Task: estimate the r2SCAN+rVV10 result for a regular Si-O bond near the interface of SiO2 on GaN(1-100) (1.3 Å into the amorphous SiO2 from interface 1, total charge 0, reaction: Si-O + H2 → Si-H + H-O) (remark: one path at one site in one model; not checked against measurements).
Answer: relative energy of the initial state (zero: separated neutral site and H2 gas molecule) 0.08 eV, energy at the top of the minimum-energy path relative to the unreacted neutral site and isolated H2 2.97 eV and E_FS − E(site⁰) − E(H2, gas) 1.63 eV

Task: estimate the harmonic transition-state theory on optB88-vdW//rev-vdW-DF2 result for the loss of one H atom from adsorbed SiH2I2 to the Co/Si-terminated CoSi(100) surface, leaving SiHI2* and H* (remark: the same calculation in rev-vdW-DF2 missed its lab check on barriers; it probably has a faster way to split; an earlier saddle may be higher).
Answer: log10 of the reverse reaction rate per site in s⁻¹ at unit coverages and 300 °C 7.1 and log10 of the reactive uptake coefficient per gas-surface collision at T = 300 °C 0.0